Calculated properties

Crystal	Space group	System	Theory	Surface energy [J/m²]
PtTe5	P2/m	(100)-oriented surface, slab thickness = 15.3 Å	PBEsol	0.31